CoMoTaTi (F-43m, no. 216)
functional: HSE06 hybrid DFT
min. optical phonon freq. at Γ (imag. as negative): 187.5 cm-1

Sn3TlY12 (P4/mmm, no. 123)
functional: SevenNet-0 (machine-learned potential)
min. optical phonon freq. at Γ (imag. as negative): 18.40 cm-1

InSc3B2N6 (Amm2, no. 38)
functional: PET-MAD-S 1.6 (machine-learned potential)
min. optical phonon freq. at Γ (imag. as negative): -587.7 cm-1

RuBaO4 (I41/amd, no. 141)
functional: SevenNet-l3i5 (machine-learned potential)
min. optical phonon freq. at Γ (imag. as negative): 63.11 cm-1

ZrNi4S4 (I-42m)
functional: SevenNet-l3i5 (machine-learned potential)
min. optical phonon freq. at Γ (imag. as negative): 30.80 cm-1

Nb5Cu2 (I4/mmm)
functional: MACE-MPA-0 (machine-learned potential)
min. optical phonon freq. at Γ (imag. as negative): 66.95 cm-1

NbW2Mo3Co7 (R3m)
functional: PET-OMat-S (machine-learned potential)
min. optical phonon freq. at Γ (imag. as negative): 78.35 cm-1

trigonal Se (P3121), +4.5% uniaxial strain along [11-20]
functional: r2SCAN+D3(BJ)
min. optical phonon freq. at Γ (imag. as negative): 103.6 cm-1

ordered Mg0.5Zn0.5Se (P-6m2, no. 187), under uniaxial strain of +2% in the [0001] direction
functional: DFT (PBEsol)
min. optical phonon freq. at Γ (imag. as negative): -119.5 cm-1

ZnSiN2 (R-3m, no. 166)
functional: PET-OMAD-S (machine-learned potential)
min. optical phonon freq. at Γ (imag. as negative): -62.60 cm-1

Mg5Hg2Se7 (R3m)
functional: PET-OMat-S (machine-learned potential)
min. optical phonon freq. at Γ (imag. as negative): 17.56 cm-1

AlIn2La6Ge (F222, no. 22)
functional: DFT (PBEsol)
min. optical phonon freq. at Γ (imag. as negative): -50.35 cm-1

Y3Co4As4 (Immm)
functional: DFT (PBEsol)
min. optical phonon freq. at Γ (imag. as negative): 61.50 cm-1

Co4EuP3 (P4/mmm, no. 123)
functional: DFT (PBEsol)
min. optical phonon freq. at Γ (imag. as negative): 103.7 cm-1

AlY3N (Pm-3m, no. 221)
functional: N12
min. optical phonon freq. at Γ (imag. as negative): 143.9 cm-1

H-type La2Si2O7, under uniaxial strain of +1.5% in the [010] direction, other dimensions fixed
functional: r2SCAN meta-GGA
min. optical phonon freq. at Γ (imag. as negative): 47.87 cm-1
direction-averaged optical dielectric constant: 3.434
directionally averaged long-wavelength refractive index: 1.853
measured: unstrained La2Si2O7 (phase not stated): refractive index 1.752 (at 589 nm, least principal value)

Hf4RuAg3 (P4/mmm)
functional: PET-OMat-S (machine-learned potential)
min. optical phonon freq. at Γ (imag. as negative): 42.31 cm-1

LiSb3O8 (P21/c, no. 14)
functional: r2SCAN meta-GGA
min. optical phonon freq. at Γ (imag. as negative): 63.36 cm-1
direction-averaged optical dielectric constant: 4.064
directionally averaged long-wavelength refractive index: 2.016

MnFe2Co3 (C2/m)
functional: DFT (PBEsol)
min. optical phonon freq. at Γ (imag. as negative): 165.3 cm-1

B2PN (I-42d, no. 122)
functional: DFT (PBEsol)
min. optical phonon freq. at Γ (imag. as negative): 391.2 cm-1
direction-averaged optical dielectric constant: 7.864
directionally averaged long-wavelength refractive index: 2.804
Δn (ne − no): -0.007

Mg2AuCu3 (R-3m)
functional: PET-OMat-S (machine-learned potential)
min. optical phonon freq. at Γ (imag. as negative): 59.17 cm-1

HgMg2S3 (P3m1)
functional: PET-OMat-S (machine-learned potential)
min. optical phonon freq. at Γ (imag. as negative): 37.93 cm-1

Co2NbGe2 (I4/mmm)
functional: HSE06 hybrid DFT
min. optical phonon freq. at Γ (imag. as negative): 129.3 cm-1

IrSnSe4 (P2/m)
functional: rVV10
min. optical phonon freq. at Γ (imag. as negative): 76.76 cm-1